Relaxed structures from a DFT study of H2 adsorbed on Ru(0001) precovered with 2.9 CH2CHCH2 per nm²

They can include metastable forms and reference structures, such as a clean host or a free molecule. Learned potentials proposed many of the starting structures, and made any amorphous part.

A slab (C9H17Ru64), relaxed in rev-vdW-DF2 with the first 32 atoms held:
90
Lattice="10.8425 0 0 -5.4212 9.3898 0 0 0 22.5" pbc="T T F"
Ru 0 1.565 6
Ru 2.711 1.565 6
Ru 5.421 1.565 6
Ru 8.132 1.565 6
Ru -1.355 3.912 6
Ru 1.355 3.912 6
Ru 4.066 3.912 6
Ru 6.777 3.912 6
Ru -2.711 6.26 6
Ru 0 6.26 6
Ru 2.711 6.26 6
Ru 5.421 6.26 6
Ru -4.066 8.607 6
Ru -1.355 8.607 6
Ru 1.355 8.607 6
Ru 4.066 8.607 6
Ru 1.355 0.783 8.138
Ru 4.066 0.783 8.138
Ru 6.777 0.783 8.138
Ru 9.487 0.783 8.138
Ru 0 3.13 8.138
Ru 2.711 3.13 8.138
Ru 5.421 3.13 8.138
Ru 8.132 3.13 8.138
Ru -1.355 5.477 8.138
Ru 1.355 5.477 8.138
Ru 4.066 5.477 8.138
Ru 6.777 5.477 8.138
Ru -2.711 7.825 8.138
Ru 0 7.825 8.138
Ru 2.711 7.825 8.138
Ru 5.421 7.825 8.138
Ru 0.016 1.563 10.25
Ru -1.339 3.925 10.239
Ru 1.366 8.598 10.25
Ru 2.719 1.566 10.286
Ru 5.433 1.561 10.261
Ru 8.132 1.558 10.277
Ru 1.361 3.903 10.268
Ru 4.065 3.907 10.271
Ru 6.789 3.918 10.27
Ru -2.704 6.261 10.278
Ru 0 6.26 10.276
Ru 2.725 6.27 10.275
Ru 5.424 6.254 10.252
Ru -4.051 8.608 10.262
Ru -1.336 8.607 10.268
Ru 4.079 8.604 10.273
Ru 1.362 0.775 12.335
Ru 9.489 0.756 12.332
Ru 2.754 3.148 12.318
Ru 5.419 3.131 12.296
Ru 8.134 3.147 12.322
Ru -1.355 5.508 12.335
Ru 4.07 5.455 12.332
Ru -2.696 7.818 12.3
Ru -0.008 7.81 12.33
Ru 2.715 7.854 12.302
Ru 4.051 0.792 12.384
Ru 6.792 0.793 12.372
Ru 0.008 3.127 12.42
Ru 1.399 5.504 12.404
Ru 6.774 5.464 12.379
Ru 5.423 7.822 12.371
H 1.776 5.138 14.042
C -0.096 1.582 14.148
H 1.157 5.861 14.071
C -1.319 3.76 14.171
H 9.78 1.011 14.333
H 8.536 3.221 14.327
C 5.339 0.094 14.395
H 4.478 5.677 14.41
C 5.445 6.244 14.357
C 6.604 0.773 14.529
C -0.142 2.985 14.519
C 6.638 5.466 14.544
C 5.354 7.67 14.53
H -0.051 8.37 14.464
C 4.048 0.696 14.558
H 0.753 1.01 14.576
H -1.374 4.774 14.608
H 3.242 0.034 14.892
H 7.427 0.169 14.93
H 6.492 4.439 14.895
H 4.387 8.046 14.884
H 4.018 1.696 15.005
H 6.552 1.778 14.969
H -3.365 5.985 15.021
H -4.628 8.141 15.021
H 0.648 3.416 15.137

A slab (C9H17Ru64), relaxed in rev-vdW-DF2 with the first 32 atoms held:
90
Lattice="10.8425 0 0 -5.4212 9.3898 0 0 0 22.5" pbc="T T F"
Ru 0 1.565 6
Ru 2.711 1.565 6
Ru 5.421 1.565 6
Ru 8.132 1.565 6
Ru -1.355 3.912 6
Ru 1.355 3.912 6
Ru 4.066 3.912 6
Ru 6.777 3.912 6
Ru -2.711 6.26 6
Ru 0 6.26 6
Ru 2.711 6.26 6
Ru 5.421 6.26 6
Ru -4.066 8.607 6
Ru -1.355 8.607 6
Ru 1.355 8.607 6
Ru 4.066 8.607 6
Ru 1.355 0.783 8.138
Ru 4.066 0.783 8.138
Ru 6.777 0.783 8.138
Ru 9.487 0.783 8.138
Ru 0 3.13 8.138
Ru 2.711 3.13 8.138
Ru 5.421 3.13 8.138
Ru 8.132 3.13 8.138
Ru -1.355 5.477 8.138
Ru 1.355 5.477 8.138
Ru 4.066 5.477 8.138
Ru 6.777 5.477 8.138
Ru -2.711 7.825 8.138
Ru 0 7.825 8.138
Ru 2.711 7.825 8.138
Ru 5.421 7.825 8.138
Ru -1.336 3.913 10.249
Ru 0.013 1.562 10.274
Ru 2.718 1.571 10.263
Ru 5.435 1.552 10.265
Ru 8.133 1.561 10.276
Ru 1.358 3.891 10.268
Ru 4.074 3.914 10.278
Ru 6.786 3.906 10.26
Ru 2.72 6.244 10.265
Ru -2.699 6.252 10.269
Ru 0.01 6.265 10.265
Ru 5.43 6.252 10.279
Ru -4.058 8.605 10.267
Ru -1.342 8.608 10.278
Ru 1.351 8.6 10.255
Ru 4.082 8.611 10.255
Ru 9.469 0.832 12.334
Ru -0.005 3.118 12.307
Ru 2.729 3.136 12.338
Ru 5.421 3.138 12.304
Ru 4.088 5.433 12.322
Ru -1.333 5.508 12.326
Ru -2.689 7.825 12.298
Ru -0.024 7.812 12.319
Ru 5.42 7.82 12.323
Ru 1.361 0.78 12.38
Ru 4.105 0.782 12.385
Ru 6.841 0.752 12.37
Ru 8.135 3.14 12.363
Ru 1.357 5.439 12.407
Ru 6.78 5.498 12.384
Ru 2.734 7.787 12.351
H 1.713 5.147 14.072
H 0.967 5.731 14.06
C 8.128 0.252 14.222
C 3.905 7.409 14.224
H 9.135 0.742 14.389
C 2.791 1.437 14.411
C -2.777 4.839 14.362
H -1.784 5.358 14.416
H 4.885 7.948 14.363
C 1.506 0.8 14.546
H 2.798 2.549 14.484
C 8.088 3.405 14.506
C 6.915 5.669 14.547
C 2.723 8.203 14.467
C 4.062 0.789 14.563
H 3.93 6.407 14.677
H 7.389 0.829 14.798
H -3.741 6.706 14.848
H 0.7 1.433 14.934
H 4.886 1.414 14.923
H 9.019 2.986 14.91
H 7.186 2.977 14.964
H 6.045 5.212 15.031
H 1.892 7.759 15.021
H -3.9 9.188 14.992
H -1.37 9.169 14.989

A slab (C9H17Ru64), relaxed in rev-vdW-DF2 with the first 32 atoms held:
90
Lattice="10.8425 0 0 -5.4212 9.3898 0 0 0 22.5" pbc="T T F"
Ru 0 1.565 6
Ru 2.711 1.565 6
Ru 5.421 1.565 6
Ru 8.132 1.565 6
Ru -1.355 3.912 6
Ru 1.355 3.912 6
Ru 4.066 3.912 6
Ru 6.777 3.912 6
Ru -2.711 6.26 6
Ru 0 6.26 6
Ru 2.711 6.26 6
Ru 5.421 6.26 6
Ru -4.066 8.607 6
Ru -1.355 8.607 6
Ru 1.355 8.607 6
Ru 4.066 8.607 6
Ru 1.355 0.783 8.138
Ru 4.066 0.783 8.138
Ru 6.777 0.783 8.138
Ru 9.487 0.783 8.138
Ru 0 3.13 8.138
Ru 2.711 3.13 8.138
Ru 5.421 3.13 8.138
Ru 8.132 3.13 8.138
Ru -1.355 5.477 8.138
Ru 1.355 5.477 8.138
Ru 4.066 5.477 8.138
Ru 6.777 5.477 8.138
Ru -2.711 7.825 8.138
Ru 0 7.825 8.138
Ru 2.711 7.825 8.138
Ru 5.421 7.825 8.138
Ru 0.007 1.564 10.274
Ru 2.707 1.572 10.266
Ru 5.43 1.564 10.271
Ru 8.156 1.567 10.266
Ru -1.352 3.907 10.259
Ru 1.362 3.911 10.273
Ru 4.071 3.912 10.28
Ru 6.783 3.905 10.266
Ru -2.707 6.265 10.271
Ru -0.01 6.267 10.273
Ru 2.725 6.26 10.26
Ru 5.428 6.259 10.259
Ru -4.065 8.609 10.28
Ru -1.345 8.602 10.25
Ru 1.344 8.601 10.279
Ru 4.066 8.612 10.25
Ru 9.519 0.806 12.308
Ru -0.019 3.115 12.324
Ru 2.732 3.138 12.35
Ru 8.147 3.119 12.319
Ru 5.433 3.154 12.335
Ru 1.36 5.489 12.316
Ru 6.789 5.453 12.303
Ru -2.723 7.822 12.327
Ru 2.737 7.844 12.299
Ru 1.333 0.764 12.351
Ru 4.088 0.767 12.364
Ru 6.819 0.794 12.397
Ru -1.39 5.457 12.433
Ru 4.086 5.474 12.38
Ru 0.044 7.748 12.376
Ru 5.428 7.822 12.383
H 6.985 1.321 14.041
H 6.788 0.41 14.079
C 2.656 0.115 14.165
C 3.935 2.267 14.151
C 0.443 6.653 14.245
H 2.963 2.839 14.336
H 1.267 5.866 14.312
H 1.692 0.693 14.355
C 4.129 7.012 14.398
C 3.86 0.858 14.48
C -1.078 4.618 14.453
C 4.085 5.584 14.544
C -0.867 6.033 14.503
H 3.161 7.561 14.462
C 5.316 7.804 14.547
H 4.781 2.82 14.602
H -0.195 3.96 14.567
H -2.846 8.508 14.633
H -1.98 4.21 14.919
H 3.158 5.153 14.933
H 0.759 7.453 14.934
H 5.173 8.833 14.893
H 4.989 5.13 14.971
H -1.626 6.649 14.994
H 6.17 7.29 15.006
H 4.638 0.395 15.092

A slab (C9H17Ru64), relaxed in rev-vdW-DF2 with the first 32 atoms held:
90
Lattice="10.8425 0 0 -5.4212 9.3898 0 0 0 22.5" pbc="T T F"
Ru 0 1.565 6
Ru 2.711 1.565 6
Ru 5.421 1.565 6
Ru 8.132 1.565 6
Ru -1.355 3.912 6
Ru 1.355 3.912 6
Ru 4.066 3.912 6
Ru 6.777 3.912 6
Ru -2.711 6.26 6
Ru 0 6.26 6
Ru 2.711 6.26 6
Ru 5.421 6.26 6
Ru -4.066 8.607 6
Ru -1.355 8.607 6
Ru 1.355 8.607 6
Ru 4.066 8.607 6
Ru 1.355 0.783 8.138
Ru 4.066 0.783 8.138
Ru 6.777 0.783 8.138
Ru 9.487 0.783 8.138
Ru 0 3.13 8.138
Ru 2.711 3.13 8.138
Ru 5.421 3.13 8.138
Ru 8.132 3.13 8.138
Ru -1.355 5.477 8.138
Ru 1.355 5.477 8.138
Ru 4.066 5.477 8.138
Ru 6.777 5.477 8.138
Ru -2.711 7.825 8.138
Ru 0 7.825 8.138
Ru 2.711 7.825 8.138
Ru 5.421 7.825 8.138
Ru 0.016 1.573 10.236
Ru -4.049 8.605 10.248
Ru 1.368 8.615 10.25
Ru 2.717 1.554 10.267
Ru 5.424 1.56 10.275
Ru 8.144 1.569 10.28
Ru -1.347 3.911 10.284
Ru 1.356 3.912 10.261
Ru 4.081 3.919 10.278
Ru 6.781 3.906 10.254
Ru -2.697 6.257 10.265
Ru 0.018 6.264 10.271
Ru 2.723 6.252 10.254
Ru 5.438 6.254 10.274
Ru -1.346 8.601 10.285
Ru 4.068 8.597 10.274
Ru 4.091 0.802 12.312
Ru 6.775 0.78 12.322
Ru 9.5 0.798 12.321
Ru 5.428 3.102 12.327
Ru 0.01 3.161 12.332
Ru -1.321 5.479 12.305
Ru 1.351 5.458 12.307
Ru 4.065 5.507 12.303
Ru -2.703 7.816 12.336
Ru 5.427 7.802 12.329
Ru 1.365 0.78 12.417
Ru 8.134 3.122 12.382
Ru 2.753 3.16 12.407
Ru 6.778 5.471 12.374
Ru -0.009 7.83 12.377
Ru 2.723 7.811 12.377
H 2.469 3.578 14.047
H 3.121 2.86 14.053
C -4.153 8.619 14.146
C 0.054 1.413 14.166
H 9.902 0.882 14.318
H 5.724 8.045 14.331
C 6.843 3.919 14.388
C 1.311 8.444 14.407
H 6.749 0.166 14.487
C 1.226 0.633 14.517
H 5.899 3.326 14.454
C 6.718 5.343 14.536
C 2.577 7.772 14.544
H 0.001 2.427 14.604
C 8.066 3.185 14.552
C 0.022 7.829 14.551
H -3.305 8.045 14.572
H 7.973 2.164 14.934
H 5.745 5.704 14.888
H -0.785 8.474 14.914
H -1.941 3.745 14.988
H -3.27 5.844 15.006
H 0.009 6.817 14.974
H 2.535 6.756 14.952
H 3.393 8.368 14.964
H 2.021 1.063 15.13

A slab (C9H17Ru64), relaxed in rev-vdW-DF2 with the first 32 atoms held:
90
Lattice="10.8425 0 0 -5.4212 9.3898 0 0 0 22.5" pbc="T T F"
Ru 0 1.565 6
Ru 2.711 1.565 6
Ru 5.421 1.565 6
Ru 8.132 1.565 6
Ru -1.355 3.912 6
Ru 1.355 3.912 6
Ru 4.066 3.912 6
Ru 6.777 3.912 6
Ru -2.711 6.26 6
Ru 0 6.26 6
Ru 2.711 6.26 6
Ru 5.421 6.26 6
Ru -4.066 8.607 6
Ru -1.355 8.607 6
Ru 1.355 8.607 6
Ru 4.066 8.607 6
Ru 1.355 0.783 8.138
Ru 4.066 0.783 8.138
Ru 6.777 0.783 8.138
Ru 9.487 0.783 8.138
Ru 0 3.13 8.138
Ru 2.711 3.13 8.138
Ru 5.421 3.13 8.138
Ru 8.132 3.13 8.138
Ru -1.355 5.477 8.138
Ru 1.355 5.477 8.138
Ru 4.066 5.477 8.138
Ru 6.777 5.477 8.138
Ru -2.711 7.825 8.138
Ru 0 7.825 8.138
Ru 2.711 7.825 8.138
Ru 5.421 7.825 8.138
Ru 1.347 3.911 10.244
Ru 5.426 1.55 10.254
Ru 0.017 1.568 10.255
Ru 2.724 1.565 10.27
Ru 8.128 1.567 10.287
Ru -1.338 3.92 10.287
Ru 4.07 3.918 10.269
Ru 6.802 3.913 10.25
Ru -2.701 6.263 10.272
Ru 0.007 6.262 10.269
Ru 2.726 6.256 10.266
Ru 5.429 6.262 10.281
Ru -4.064 8.61 10.274
Ru -1.345 8.611 10.276
Ru 1.365 8.612 10.276
Ru 4.073 8.602 10.257
Ru 4.068 0.785 12.313
Ru 9.5 0.771 12.312
Ru 0.005 3.139 12.309
Ru 8.185 3.075 12.343
Ru 1.384 5.479 12.307
Ru 4.048 5.51 12.321
Ru 6.773 5.463 12.323
Ru -2.702 7.831 12.322
Ru 2.703 7.807 12.31
Ru 1.384 0.785 12.373
Ru 6.816 0.844 12.381
Ru 2.709 3.151 12.392
Ru 5.424 3.164 12.357
Ru -1.326 5.467 12.387
Ru 5.418 7.805 12.391
Ru 0.028 7.857 12.382
H 2.432 3.615 14.041
H 2.944 2.825 14.065
C 5.691 4.29 14.245
C 7.096 2.162 14.257
H 9.824 0.458 14.403
H 8.01 2.809 14.416
H 6.624 4.907 14.375
C -1.282 7.068 14.375
H -2.293 7.548 14.429
C 5.378 9.296 14.362
C 1.14 0.716 14.524
C 5.834 2.869 14.472
C -1.258 5.637 14.546
C -0.162 7.952 14.54
C 5.3 7.877 14.557
H 4.822 4.781 14.707
H 7.253 1.25 14.854
H 0.957 1.737 14.876
H 4.331 7.476 14.872
H -0.399 8.976 14.855
H 1.987 0.231 15.026
H 5.042 2.35 15.02
H -2.159 5.188 14.974
H -0.333 5.226 14.97
H 6.158 7.4 15.048
H 0.728 7.535 15.024

A slab (C9H17Ru64), relaxed in rev-vdW-DF2 with the first 32 atoms held:
90
Lattice="10.8425 0 0 -5.4212 9.3898 0 0 0 22.5" pbc="T T F"
Ru 0 1.565 6
Ru 2.711 1.565 6
Ru 5.421 1.565 6
Ru 8.132 1.565 6
Ru -1.355 3.912 6
Ru 1.355 3.912 6
Ru 4.066 3.912 6
Ru 6.777 3.912 6
Ru -2.711 6.26 6
Ru 0 6.26 6
Ru 2.711 6.26 6
Ru 5.421 6.26 6
Ru -4.066 8.607 6
Ru -1.355 8.607 6
Ru 1.355 8.607 6
Ru 4.066 8.607 6
Ru 1.355 0.783 8.138
Ru 4.066 0.783 8.138
Ru 6.777 0.783 8.138
Ru 9.487 0.783 8.138
Ru 0 3.13 8.138
Ru 2.711 3.13 8.138
Ru 5.421 3.13 8.138
Ru 8.132 3.13 8.138
Ru -1.355 5.477 8.138
Ru 1.355 5.477 8.138
Ru 4.066 5.477 8.138
Ru 6.777 5.477 8.138
Ru -2.711 7.825 8.138
Ru 0 7.825 8.138
Ru 2.711 7.825 8.138
Ru 5.421 7.825 8.138
Ru 0.022 1.568 10.247
Ru 2.718 1.566 10.274
Ru 5.424 1.556 10.275
Ru 8.13 1.566 10.269
Ru -1.35 3.912 10.275
Ru 1.364 3.916 10.258
Ru 4.068 3.912 10.265
Ru 6.789 3.909 10.274
Ru -2.701 6.251 10.263
Ru 0.003 6.259 10.271
Ru 2.711 6.25 10.268
Ru 5.426 6.256 10.284
Ru -4.054 8.602 10.278
Ru -1.343 8.602 10.262
Ru 1.376 8.611 10.277
Ru 4.072 8.59 10.261
Ru 1.365 0.761 12.331
Ru 4.088 0.798 12.313
Ru 6.744 0.774 12.327
Ru -0.016 3.144 12.327
Ru 5.453 3.107 12.315
Ru 6.768 5.449 12.313
Ru 1.357 5.486 12.322
Ru 2.679 7.824 12.312
Ru 5.435 7.825 12.334
Ru 0.046 7.851 12.336
Ru 9.472 0.76 12.37
Ru 2.729 3.109 12.382
Ru 8.126 3.128 12.357
Ru -1.354 5.47 12.377
Ru 4.088 5.487 12.393
Ru -2.703 7.828 12.374
C -0.018 0.128 14.18
C -1.28 2.296 14.158
H -0.319 2.869 14.346
H 0.951 0.685 14.361
C 2.858 4.706 14.408
C -1.377 7.071 14.37
H -0.4 7.613 14.43
C 9.623 0.883 14.486
C 2.806 3.27 14.54
H 1.888 5.248 14.488
C -1.327 5.643 14.532
C -2.554 7.875 14.533
H 8.713 2.849 14.606
C 4.034 5.513 14.563
H 5.466 8.513 14.638
H -0.385 5.235 14.917
H 3.875 6.537 14.915
H -2.391 8.906 14.866
H 3.708 2.8 14.95
H 1.883 2.866 14.968
H 4.912 5.022 14.998
H -2.216 5.187 14.985
H -3.41 7.382 15.009
H 8.821 0.427 15.071
H 1.742 7.926 15.627
H 1.809 7.786 16.365

A slab (C9H17Ru64), relaxed in rev-vdW-DF2 with the first 32 atoms held:
90
Lattice="10.8425 0 0 -5.4212 9.3898 0 0 0 25" pbc="T T F"
Ru 0 1.565 6
Ru 2.711 1.565 6
Ru 5.421 1.565 6
Ru 8.132 1.565 6
Ru -1.355 3.912 6
Ru 1.355 3.912 6
Ru 4.066 3.912 6
Ru 6.777 3.912 6
Ru -2.711 6.26 6
Ru 0 6.26 6
Ru 2.711 6.26 6
Ru 5.421 6.26 6
Ru -4.066 8.607 6
Ru -1.355 8.607 6
Ru 1.355 8.607 6
Ru 4.066 8.607 6
Ru 1.355 0.783 8.138
Ru 4.066 0.783 8.138
Ru 6.777 0.783 8.138
Ru 9.487 0.783 8.138
Ru 0 3.13 8.138
Ru 2.711 3.13 8.138
Ru 5.421 3.13 8.138
Ru 8.132 3.13 8.138
Ru -1.355 5.477 8.138
Ru 1.355 5.477 8.138
Ru 4.066 5.477 8.138
Ru 6.777 5.477 8.138
Ru -2.711 7.825 8.138
Ru 0 7.825 8.138
Ru 2.711 7.825 8.138
Ru 5.421 7.825 8.138
Ru 0.002 1.56 10.255
Ru 2.702 1.572 10.25
Ru 5.438 1.567 10.261
Ru 8.146 1.559 10.271
Ru -1.346 3.906 10.266
Ru 1.357 3.909 10.27
Ru 4.07 3.914 10.28
Ru 6.785 3.909 10.281
Ru -2.706 6.258 10.277
Ru 0.013 6.253 10.276
Ru 2.717 6.262 10.263
Ru 5.429 6.262 10.261
Ru -4.064 8.604 10.274
Ru -1.352 8.596 10.268
Ru 1.349 8.611 10.276
Ru 4.07 8.6 10.271
Ru 6.79 0.746 12.31
Ru 1.355 0.755 12.331
Ru 9.482 0.775 12.322
Ru 2.727 3.149 12.337
Ru 5.419 3.137 12.331
Ru -1.346 5.51 12.32
Ru 1.337 5.486 12.314
Ru 6.804 5.478 12.312
Ru -2.704 7.81 12.349
Ru 0.023 7.792 12.324
Ru 2.671 7.846 12.338
Ru 4.094 0.77 12.371
Ru 8.114 3.129 12.393
Ru 0.012 3.152 12.378
Ru 4.068 5.475 12.375
Ru 5.431 7.823 12.381
C 2.72 0.11 14.159
C 3.961 2.287 14.175
H 1.743 0.658 14.346
C 9.388 2.449 14.39
H 2.991 2.846 14.36
C 4.063 7.022 14.37
H 3.104 7.598 14.437
C 3.911 0.871 14.488
H 9.43 1.335 14.462
C -0.197 3.146 14.532
C 3.961 5.599 14.53
C 5.277 7.777 14.536
H 4.798 2.848 14.632
C 8.088 3.028 14.563
H -2.756 8.488 14.605
H 7.297 2.347 14.896
H -0.265 4.16 14.945
H 2.99 5.221 14.87
H 5.162 8.797 14.919
H 0.62 2.563 14.971
H 8.045 4.023 15.019
H 4.82 5.109 15.008
H 6.114 7.233 14.991
H 4.71 0.408 15.072
H -1.527 6.574 16.616
H -1.987 6.162 17.045

A slab (C9H17Ru64), relaxed in rev-vdW-DF2 with the first 32 atoms held:
90
Lattice="10.8425 0 0 -5.4212 9.3898 0 0 0 25" pbc="T T F"
Ru 0 1.565 6
Ru 2.711 1.565 6
Ru 5.421 1.565 6
Ru 8.132 1.565 6
Ru -1.355 3.912 6
Ru 1.355 3.912 6
Ru 4.066 3.912 6
Ru 6.777 3.912 6
Ru -2.711 6.26 6
Ru 0 6.26 6
Ru 2.711 6.26 6
Ru 5.421 6.26 6
Ru -4.066 8.607 6
Ru -1.355 8.607 6
Ru 1.355 8.607 6
Ru 4.066 8.607 6
Ru 1.355 0.783 8.138
Ru 4.066 0.783 8.138
Ru 6.777 0.783 8.138
Ru 9.487 0.783 8.138
Ru 0 3.13 8.138
Ru 2.711 3.13 8.138
Ru 5.421 3.13 8.138
Ru 8.132 3.13 8.138
Ru -1.355 5.477 8.138
Ru 1.355 5.477 8.138
Ru 4.066 5.477 8.138
Ru 6.777 5.477 8.138
Ru -2.711 7.825 8.138
Ru 0 7.825 8.138
Ru 2.711 7.825 8.138
Ru 5.421 7.825 8.138
Ru 5.44 1.567 10.247
Ru 0.005 1.557 10.283
Ru 2.71 1.565 10.27
Ru 8.137 1.569 10.268
Ru -1.345 3.907 10.256
Ru 1.367 3.908 10.28
Ru 4.069 3.913 10.275
Ru 6.786 3.912 10.262
Ru -2.706 6.253 10.27
Ru -0.001 6.258 10.281
Ru 2.718 6.255 10.261
Ru 5.424 6.261 10.262
Ru -4.047 8.614 10.28
Ru -1.351 8.596 10.263
Ru 1.367 8.601 10.276
Ru 4.075 8.605 10.258
Ru 1.32 0.774 12.327
Ru 6.79 0.757 12.33
Ru 9.501 0.784 12.309
Ru 0.023 3.107 12.349
Ru 2.701 3.136 12.349
Ru 5.414 3.148 12.327
Ru 1.363 5.467 12.307
Ru 6.78 5.483 12.299
Ru -2.742 7.804 12.316
Ru 0.013 7.834 12.338
Ru 5.468 7.849 12.342
Ru 4.047 0.769 12.372
Ru 8.136 3.124 12.382
Ru -1.339 5.49 12.395
Ru 4.076 5.47 12.381
Ru 2.717 7.825 12.369
C 5.435 0.092 14.18
C 4.167 2.255 14.167
H 5.132 2.822 14.347
C 4.1 7.046 14.342
H 6.398 0.655 14.373
H -0.412 3.425 14.435
C -1.375 3.999 14.37
H 5.069 7.617 14.395
C 4.229 0.842 14.487
C 8.262 3.222 14.54
C 4.198 5.624 14.532
C 2.903 7.825 14.521
H 3.316 2.809 14.609
C -1.27 5.421 14.561
H 0.077 8.478 14.639
H 8.405 2.209 14.935
H 5.172 5.25 14.87
H -0.299 5.79 14.91
H 3.05 8.852 14.874
H 7.422 3.752 15.005
H 3.345 5.145 15.028
H -2.128 5.918 15.027
H 2.069 7.308 15.014
H 3.426 0.377 15.063
H 0.922 2.058 16.536
H 1.22 2.677 16.839
